Simulation summary

| Crystal | Space group | System | Functional | Remark | Result |
|---|---|---|---|---|---|
| cesium hydroxide | Pnma, #62 | N on the O site (NO) | r2SCAN with HSE06 band edges | - | donor level (0/+) above Ev 1.37 eV; donor level (0/+) below Ec 4.06 eV; acceptor level (-/0) above Ev 3.46 eV; acceptor level (-/0) below Ec 1.97 eV |
| BaGaAlTe4 | P4/nbm, #125 | (210) surface, terminated by BaTe (out of BaGaAlTe2), with Te, GaAlTe (out of BaGaAlTe2) and Te beneath, from the bulk band edges | r2SCAN+rVV10 | - | E_vac − E_CBM 3.19 eV |
| Sr2YOsO6 | P21/c | (010) surface, ending in O over O and Sr, from the bulk band edges | r2SCAN | - | ionization energy 4.70 eV |
| CsTl | Fddd, #70 | (010) surface, CsTl-terminated, with Cs4Tl4 beneath, from the bulk band edges | HSE06 | - | ionization energy 2.14 eV |
| ordered SrTe0.2Se0.8 | I4/m, #87 | (001) surface, Sr5TeSe4-terminated, with Sr5TeSe4 beneath, from the bulk band edges | r2SCAN+rVV10 | - | ionization energy 4.77 eV |
| SnS2 | Fd-3m | Cl on S's site, in the growth that favours it most | r2SCAN with HSE06 band edges | - | formation energy with the Fermi level at midgap -0.23 eV |
| AcBi3S6 | P21/m, #11 | F on the S site (FS), site 2e at 0.57 0.25 0.9 | r2SCAN+rVV10 with HSE06 band edges | further charges may be stable | transition level (-/+) above Ev 1.73 eV; transition level (-/+) below Ec 0.31 eV |
| lithium orthoniobate | P2/c, #13 | Li on the Nb site (LiNb) | r2SCAN with HSE06 band edges | - | zero-phonon transition energy for hole capture by the q = -3 defect 2.80 eV; relaxation energy E_rel (hole capture, initial charge -3) 2.17 eV; average phonon energy ⟨ħω⟩ for hole trapping at a defect of charge -3 14 meV; Huang–Rhys factor (lower bound) for hole capture in the -3 charge state 159.8; classical barrier for nonradiative hole capture in charge state -3 0.05 eV |
| double perovskite calcium magnesium tungstate | - | Li on the Ca site (LiCa) | r2SCAN with HSE06 band edges | - | zero-phonon line for electron capture in charge state 0 3.57 eV; lattice reorganization energy λ (e⁻ capture, initial q = 0) 1.42 eV; mean phonon energy ħω for electron capture at q = 0 51 meV; HR factor S, lower limit (e⁻ capture, charge state 0) 27.8; classical barrier for nonradiative electron capture in the 0 charge state 0.81 eV; PL peak position for radiative electron capture by the 0 charge state 2.15 eV |
| MgSc2O4 | Fd-3m, #227 | (111) surface, terminated by half a plane of Sc, with Mg beneath, from the bulk band edges | r2SCAN | - | ionization energy 4.56 eV |
| RbAlSiO4 | Pna21 | Si on Al's site | r2SCAN with HSE06 band edges | further charges may be stable | number of unpaired spins in charge state +1 0.00; number of unpaired spins in charge state 0 1 |
| cadmium germanium nitride | I-42d, #122 | N on the Ge site (NGe) | r2SCAN with HSE06 band edges | - | number of unpaired spins in charge state +1 0.00; number of unpaired spins in charge state 0 1 |
| 2H-WTe2 | P63/mmc | Ta on W's site | r2SCAN+rVV10 with HSE06 band edges | - | acceptor level (-/0) above Ev 0.08 eV; acceptor level (-/0) below Ec 1.16 eV |
| Yb2MgSi2 | P4/mbm, #127 | (110) surface, terminated by half a plane of Mg, with Yb beneath | r2SCAN | - | perpendicular relaxation of the outermost magnesium atoms away from the slab's central plane -0.07 angstrom |
| NaTaOCl4 | C2 | - | r2SCAN+rVV10 | - | layer exfoliation energy 12.6 meV/Å²; per-atom exfoliation energy 47 meV per atom; monolayer E_vac − E_VBM 8.24 eV |
| Ca3Sn2O7 | Cmc21 | (010) surface, ending in 4 O over 3 O | r2SCAN | - | theoretical surface band gap 2.64 eV |